First-principles data

DFT-HSE06 gives a Si vacancy near the Al2O3/Si(001) interface (3.0 Å into the Si from interface 2, the lower (001) face of Si against Al2O3, at a site bonded to 4 Si) (remark: one site in one model; includes a wider rearrangement of the stack; this method missed its lab check) a vertical trap level ET − EV(Si) for charge -1 → -2 of 1.04 eV, a relaxation energy after the vertical transition from charge -1 to -2 of 0.24 eV, a vertical trap level ET − EV(Si) for charge -2 → -1 of 0.57 eV, a relaxation energy after the vertical transition from charge -2 to -1 of 0.24 eV and a 1D configuration coordinate offset ΔQ, charge states -1/-2 of 2.3 amu^½ Å. r2SCAN+rVV10//rev-vdW-DF2 gives CH3OH on Mo(110) with 5.3 preadsorbed I atoms per nm² (1.12 nm² cell) (remark: the same calculation in rev-vdW-DF2 missed its lab check on clean surfaces; the layer rearranges into a higher form than its reference, and a lower one may exist) an adsorption energy (negative values indicate binding) of -0.87 eV and an E_ads − E_ads(clean surface), positive if weaker of 0.10 eV. DFT-PBEsol gives the band of the Mo-O stretch of O bonded to three Hf and Mo (mixed with the symmetric Mo-F stretch of F bonded to Hf and Mo; one mode per cell) at the reacting site after the step O-H* + MoF6 → O-MoF5* + HF on hydroxylated (-111)-oriented monoclinic HfO2 surface with 2.3 × 10¹⁴ terminal and 2.3 × 10¹⁴ bridging OH per cm² (1.3 nm² cell) (remark: not checked against measurements; other bonds also changed, which the equation doesn't show; the product may have lower forms; rough, from few k-points) an IIR per cell (in-plane, x + y) of 56 km/mol. r2SCAN ΔSCF on r2SCAN+rVV10 geometries predicts that a surface Cu atom (bonded to 9 Cu, and to C and Ni of the adsorbate; 0.1 Å above the adsorbate-free surface's top heavy atom; one of 3 alike) beside intact adsorbed Ni(CO)4 on bare Cu(111) slab (coverage 1.14 per nm²) (remark: its lab check passed, but had no case like this) has a Cu 2p3/2 BE (vs. EF, one-point calibration to experiment) of 933.33 eV, a Cu 2p3/2 binding energy shift relative to the substrate peak of 0.53 eV, an initial-state part of BE(Cu 2p3/2) − BE(substrate Cu 2p3/2) of 0.74 eV and a final-state component of the Cu 2p3/2 CLS (referenced to the substrate line) of -0.21 eV. harmonic transition-state theory on r2SCAN+rVV10//rev-vdW-DF2 gives SiH2I2(ads) → SiH2I(ads) + I(ads) on Mo3Si(110) (Si termination, Cl precoverage 8.9 nm⁻²) (1.35 nm² cell) (remark: the same calculation in rev-vdW-DF2 missed its lab check on clean surfaces' barriers; it may split as it lands; the layer rearranges into a higher form than its reference, and a lower one may exist) a log10 of the rate constant of the forward reaction in s⁻¹ at 200 °C of -21.8, a log10 of the rate constant of the forward reaction in s⁻¹ at 300 °C of -15.9 and a log10 of the rate constant of the forward reaction in s⁻¹ at 400 °C of -11.8. HSE06 ΔSCF on r2SCAN geometries predicts that an O atom (of a hydroxyl; neighbours Zn at 1.94 Å (which has 4 O), In at 2.06 Å (6 O); H at 0.999 Å; 1.0 Å from the defect) at interstitial H (charge +1; as a hydroxyl; nearest metals Zn at 2.3 Å, Zn at 2.5 Å, In at 2.6 Å, In at 2.9 Å and Zn at 2.9 Å) in a-InZnO (In:Zn = 1:3) (remark: a learned potential made the glass; includes a lasting rearrangement of the glass; without the cell's charged background, about 0.2 eV higher per unit of positive charge) has an O 1s chemical shift in binding energy, referenced to the average of all O sites in the defect-free film of 0.82 eV. HSE06 on r2SCAN geometries predicts that an In atom (neighbours O at 2.07, 2.07, 2.22 and 2.33 Å; H at 1.89 Å; nearest metal Zn at 3.08 Å; 1.89 Å from the defect) at an O vacancy holding two H (charge 0; as two H on metals; the missing O was bonded to 2 In and 2 Zn; nearest metals Zn at 2.0 Å, In at 2.1 Å, Zn at 2.5 Å, In at 2.7 Å and In at 3.4 Å) in a-InZnO (In:Zn = 1:1) (remark: such values missed their lab check, which had only other elements; a learned potential made the glass; the structure isn't a minimum in HSE06) has a C_Q(¹¹⁵In) of -300 MHz and an electric field gradient asymmetry parameter of 0.68. RPBE//rev-vdW-DF2 gives the reaction RhCl* + H* → Rh* + HCl* on Rh(100) (remark: freeing the products takes more than this barrier; no saddle, and the path may rise further; a reactant or product has no intact minimum) a barrier along the proposed path, relative to the separately adsorbed reactants of 1.44 eV. DFT (LDA) predicts that layered hexagonal GaN alloyed with Be and Si (25% and 25% of the cation sublattice, respectively), flat layers imposed (stress-free, one quasi-random Ga24Be12Si12N48 cell) (remark: not checked against measurements) has a lattice parameter a of 3.101 Å and a c-axis lattice constant of 4.633 Å. r2SCAN+rVV10//rev-vdW-DF2 predicts that the reaction TiCpCl3* → TiCpCl2* + Cl* on Al-terminated Al3Ti(110) precovered with 5.0 C2H5 per nm² (1.4 nm² cell) (remark: the same calculation in rev-vdW-DF2 missed its lab check on clean surfaces' barriers; the program warned about an electronic state; the layer rearranges into a higher form than its reference, and a lower one may exist; it binds differently on the clean surface) has a change in transition-state energy from the clean surface, with both energies relative to the gas of 0.73 eV. r2SCAN+rVV10 predicts that atomic N on the bare (001) surface of monoclinic ZrO2 (coverage 0.93 per nm²) (remark: distant slab atoms move, so it may depend on the cell's size; the surface is metastable, as it has a lower form; a bond of the surface opens) has a shortest interfacial N-Zr bond, adsorbate N to substrate Zr of 2.22 Å and a shortest interfacial N-O bond, adsorbate N to substrate O of 1.33 Å. RPBE on r2SCAN geometries gives substitutional palladium on the nitrogen site in V2N (P-31m) (the lowest of the inequivalent sites, rich limits set by the pure elements or spontaneous vacancies, ignoring other compounds) (remark: not checked against measurements) a Pd impurity formation energy in the V-rich limit, referenced to bulk Pd of 3.62 eV and a Pd impurity formation energy in the N-rich limit, referenced to bulk Pd of 6.16 eV.